Simulation summary

We ran harmonic transition-state theory on rev-vdW-DF2 on Rh(CH2CHCH2)(CO)2* → Rh(CH2CHCH)(CO)2* + H* on Rh(211) precovered with 7.5 NH/nm² (periodic surface cell of 1.07 square nanometres) (remark: this method missed its lab check on clean surfaces' barriers; the layer rearranges into a higher form than its reference, and a lower one may exist; may be too fast, as any rise to the separated fragments isn't counted) and found that its log10 of the forward rate constant in s⁻¹ (200 °C) is 2.2, its log10 of the forward rate constant in s⁻¹ (300 °C) is 4.0, its log10 of the forward rate constant in s⁻¹ (400 °C) is 5.4 and its log10 of the reaction probability per collision from the gas (300 °C, if the layer doesn't block it) is 0.0.
We ran harmonic transition-state theory on r²SCAN+rVV10//rev-vdW-DF2 on the reaction MoCp(CO)2(NO)* → Mo(CO)2(NO)* + (Cp)* on Mo(321) precovered with 10.8 H per nm² (periodic surface cell of 1.67 square nanometres) (remark: the same calculation in rev-vdW-DF2 missed its lab check on clean surfaces' barriers; an adsorbed state may be short-lived; the barrier may be far too high, as the path may not begin at the reactant's lowest pose; only an estimate, as no saddle converged; may be too fast, as any rise to the separated fragments isn't counted) and found that its log10 of the forward rate constant in s⁻¹ (200 °C) is -15.7, its log10 of the forward rate constant in s⁻¹ (300 °C) is -10.6 and its log10 of the forward rate constant in s⁻¹ (400 °C) is -7.0.